First-principles data

[HSE06] Mg2YPd in Cmcm, (001) surface, 4.1 Å film: workfunction = 2.83 eV
[PBEsol] Fe5CoPdPt3 in Pmm2: electronic DOS in a window of about ±0.4 eV centered on the Fermi energy = 0.908 states/eV per atom, spin polarisation near the Fermi level = -35.81 %, highest spin magnetic moment among all atomic sites = 2.926 Bohr magnetons, enthalpy of mixing ΔH_mix from the Pmmm end members Fe5CoPt4 and Fe5CoPd4 = -4.421 meV/atom